Computed values

When hcp scandium (No. 194) is calculated with DFT (r2SCAN), the largest site-resolved magnetic moment is 0.45 μB, the saturation magnetization is 0.32 T, the absolute spin polarisation at the Fermi level is 16 % and the energy of the lowest non-ferromagnetic order relative to the ferromagnetic state is 13.5 meV per magnetic atom.

When Ag8Zn4Sc3NbF28 (No. 1) is calculated with DFT (r2SCAN), the largest site-resolved magnetic moment is 0.90 μB and the saturation magnetization is 0.00 T.

We ran DFT (r2SCAN) on ScMg2 (No. 63) (remark: the magnetic order is undecided) and found that its largest site-resolved magnetic moment is 0.12 μB, its saturation magnetization is 0.03 T, its absolute spin polarisation at the Fermi level is 2 % and its energy of the lowest non-ferromagnetic order relative to the ferromagnetic state is 1 meV per magnetic atom.

When Zn7Ta8MoO28 (No. 1) is calculated with DFT (r2SCAN), the largest site-resolved magnetic moment is 1.88 μB, the saturation magnetization is 0.00 T and the energy of the lowest non-ferromagnetic order relative to the ferromagnetic state is -2 meV per magnetic atom.